Calculated properties

Crystal; Symmetry; Theory; Result
PrCu2Sn2; P4/nmm; DFT (r2SCAN); "electrons per atom (filled shells, Sn 5p) 3.1; band centre from the Fermi level (filled shells, Sn 5p) -3.02 eV"
TaInBi2O7; Imma, orthorhombic; DFT (r2SCAN); "electrons per atom (filled shells, In 5p) 0.7; band centre from the valence band top (filled shells, In 5p) -3.36 eV; electrons per atom (filled shells, Ta 5d) 2.3; band centre from the valence band top (filled shells, Ta 5d) -4.13 eV; electrons per atom (filled shells, O 2p) 5.0; band centre from the valence band top (filled shells, O 2p) -2.56 eV"
RhHgTlF6; P312, trigonal; DFT (r2SCAN); "electrons per atom (filled shells, Rh 4d) 7.0; band centre from the valence band top (filled shells, Rh 4d) -1.89 eV; electrons per atom (filled shells, F 2p) 5.6; band centre from the valence band top (filled shells, F 2p) -4.38 eV"
PtVHf2N; P4/mmm, tetragonal; DFT (r2SCAN); "electrons per atom (filled shells, Hf 5d) 2.8; band centre from the Fermi level (filled shells, Hf 5d) -3.01 eV; electrons per atom (filled shells, V 3d) 3.7; band centre from the Fermi level (filled shells, V 3d) -1.84 eV; electrons per atom (filled shells, Pt 5d) 8.8; band centre from the Fermi level (filled shells, Pt 5d) -3.84 eV"